AuSb (space group Fm-3m), (100) surface | r²SCAN+rVV10 | work function 4.63 eV
Al₂Te₆Zn₃ (1̄11) (space group P1) | r²SCAN+rVV10 | surface energy 0.56 J/m2